* indium arsenide (InAs) (No. 216), fully relaxed (110)[1-10] shear deformation: DFT-r2SCAN volumetric strain at a shear strain of 1.4% 0.0 %, volumetric strain at a shear strain of 3.5% 0.0 %, volumetric strain at a shear strain of 7% -0.1 %, volumetric strain at a shear strain of 10.5% -0.3 %, volumetric strain at a shear strain of 14% -0.5 %, volumetric strain at a shear strain of 17.5% -0.9 %
* diamond-cubic germanium (No. 227), As_Ge-As_Ge complex, ground-state structure at each charge state q: DFT-HSE06 (remark: the pair may not be bound) hydrostatic strain-induced shift in formation energy for charge state q = +1 at ΔV/V = -1.5%, with EF at the valence band maximum 50 meV, hydrostatic strain-induced shift in formation energy for charge state q = +1 at ΔV/V = +1.5%, with EF at the valence band maximum -49 meV, formation energy relative to the unstrained crystal at -2% biaxial strain in the (001) plane, most stable orientation, defect charge +1, Fermi energy at the valence band edge 163 meV, formation energy relative to the unstrained crystal at +2% biaxial strain in the (001) plane, most stable orientation, defect charge +1, Fermi energy at the valence band edge 72 meV, E_form(ε = -1%) − E_form(ε = 0), uniaxial σ ∥ [110], q = +1, EF = EV, lowest-energy orientation 57 meV, E_form(ε = +1%) − E_form(ε = 0), uniaxial σ ∥ [110], q = +1, EF = EV, lowest-energy orientation -13 meV
* zinc-blende Si0.5Ge0.5, Sn_Ge-v_Si complex, an ordered alloy, charge -1, spin 1/2, about Cs symmetry, nucleus: Ge with 3 Si at 2.40 to 2.46 Å and 1 Sn at 2.94 Å, 3.75 Å from the atom with the most spin: DFT-HSE06 (remark: sensitive to the k-mesh) integrated spin magnetization in the atom's Voronoi volume -0.033 electrons, l = 0 projected spin population in the atom's PAW sphere -0.010 electrons, site-projected net spin of p character (PAW sphere) -0.014 electrons, atomic d spin population ρd (PAW sphere) 0.001 electrons
* amorphous SiO2 with a surface OH density of 4.1 nm⁻², band of the bend of OH bonded to Hf and Si (the higher in wavenumber of 2 such; one mode per cell) at the reacting site before the step (O)2HfCl2* + H2O → (O)2HfCl(OH)* + HCl (earlier: HfCl4 binds at O-H and loses Cl as HCl, then the grafted group loses Cl as HCl to another O-H), simulation cell of 1.5 nm²: HSE06-D3(BJ) (remark: such values missed their lab check in r2SCAN+rVV10; one small patch, and a learned potential made the glass) harmonic wavenumber 1032 cm-1
* beta-silicon nitride, P_Si-v_N complex, 3-coordinate N site, mean N–Si bond length 1.74 Å, spin-only moments 0 μB (charge -2) and 1 μB (charge -3): DD-r2SCAN + one-dimensional multiphonon theory with HSE06 coupling (remark: a lower electronic state was found; it has rearranged away from the named sites; the repulsion is overstated; such values missed their lab check badly, and real capture can be far faster) electron trapping cross-section at room temperature, direct multiphonon mechanism, trap charge -2 before capture 4.4e-22 cm²
* boron nitride (BN) (No. 216), yttrium–vacancy pair moving on the boron sublattice, path: the lowest for long-range travel, charge -3: DFT-r2SCAN (remark: not checked against measurements) Em(ΔV/V0 = -1.5%, hydrostatic strain) 4.832 eV, Em(ΔV/V0 = +1.5%, hydrostatic strain) 4.760 eV, Em at -2% biaxial (001) in-plane strain, most favourable orientation 4.957 eV, Em at +2% biaxial (001) in-plane strain, most favourable orientation 4.705 eV, activation energy for migration in the most favorable orientation, uniaxially stressed along [110] to -1% strain 4.866 eV, activation energy for migration in the most favorable orientation, uniaxially stressed along [110] to +1% strain 4.653 eV
* an O vacancy with added S near the interface of SiO2 on the polar faces of 4H-SiC, 0.9 Å into the amorphous SiO2 from interface 1, the Si face, (0001), of 4H-SiC against SiO2: HISS (remark: one site in one model; its rebonding leaves an atom further out short of a bond; not checked against measurements) energy released on binding a free S atom, with the defect in charge state +2 both before and after 2.09 eV
* Si(100)-(2×1), with one F on each dimer atom, C atom (in C2H5O; bonded to 2 H, O and C) of reacted Si(OEt)4 (split into C6H15FO3Si (with F from the slab, with no bond to the surface) and C2H5O (on Si)), coverage 0.85 per nm²: r2SCAN+rVV10 (remark: other products may be lower) shortest C–H bond length 1.09 Å, largest bonded C–H distance 1.10 Å, r(C-O) 1.44 Å, r(C-C) 1.51 Å, vertical distance above the highest heavy atom of the adsorbate-free surface 1.0 Å